Computed values

amorphous phase of InGaZnO4 (3 K/ps quench), Ga atom (neighbours O at 1.76, 1.79 and 1.81 Å; nearest metal Zn at 3.10 Å; 2.25 Å from the defect) at an O vacancy (charge +2; the missing O was bonded to 1 In and 2 Ga; nearest metals Ga at 2.2 Å, In at 2.5 Å, Ga at 2.7 Å, Ga at 3.2 Å and In at 3.7 Å); r²SCAN ΔSCF (remark: not checked against measurements; a learned potential made the glass; includes a lasting rearrangement of the glass; without the cell's charged background, about 0.2 eV higher per unit of positive charge); Ga 2p core-level binding energy shift relative to the Ga average in the defect-free film: 0.85 eV
amorphous-phase Ga2O3, Ga atom (neighbours O at 1.88, 1.91, 1.94, 1.95 and 1.96 Å; nearest metal Ga at 2.83 Å; 2.47 Å from the defect) at interstitial H (charge +1; as a hydroxyl; nearest metals Ga at 2.4 Å, Ga at 2.5 Å, Ga at 3.0 Å, Ga at 3.3 Å and Ga at 3.4 Å); r²SCAN ΔSCF (remark: not checked against measurements; a learned potential made the glass; without the cell's charged background, about 0.2 eV higher per unit of positive charge); Ga 2p core-level binding energy shift relative to the Ga average in the defect-free film: 0.37 eV
amorphous InGaZnO_x (In/Ga/Zn molar ratio 1/3/2), Ga atom (neighbours O at 1.81, 1.83 and 1.84 Å; H at 1.68 Å; nearest metal Ga at 2.86 Å; 1.68 Å from the defect) at an O vacancy holding two H (charge +2; as one H on metal and a hydroxyl; the missing O was bonded to 2 Ga and 1 Zn; nearest metals Ga at 1.9 Å, Ga at 2.0 Å, Zn at 2.9 Å, Ga at 3.3 Å and Ga at 3.3 Å); r²SCAN ΔSCF (remark: not checked against measurements; a learned potential made the glass; without the cell's charged background, about 0.2 eV higher per unit of positive charge); Ga 2p core-level binding energy shift relative to the Ga average in the defect-free film: 0.76 eV